Simulation summary

D019 Fe3Ga(0001) surface, 6.2 Å slab by r2SCAN meta-GGA → net magnetic moment μ 1.9 μ_B/atom